First-principles data

a free-standing (101) film of 8 cation layers cut from polar orthorhombic (Pca21) Hf0.5Zr0.5O2 (polar axis c, Hf and Zr in alternate planes, with 2 H2O taken up on each face per 37 Å² cell) was studied in r²SCAN+rVV10 (remark: not checked against measurements; it may have no barrier to the lower form; sensitive to the arrangement of H; only metastable; the k-mesh can miss a band edge), where its ionisation potential at the negatively polarised face equals 5.97 eV and its electron affinity of the negative polar surface equals 3.07 eV.
Within r²SCAN+rVV10, a free-standing (112) film of 8 cation layers cut from tetragonal (P42/nmc) HfO2 (indexed on a 3.6 × 3.6 × 5.2 Å cell, with 1 × (O added as a peroxide) on each face per 36 Å² cell) (remark: the same calculation in HSE06 missed its lab check; the k-mesh can miss a band edge) is found to have an ionization energy (IE) from the bulk VBM to the mean vacuum level of the two faces of 7.60 eV.